Compound; Symmetry; Case; Method; Mean atomic volume [Å³/atom]
MnZnS2; Cm; +0.75% biaxial strain in the (001) plane; PBEsol; 19.7
W2MoO9; Cmmm; -; r²SCAN; 15.0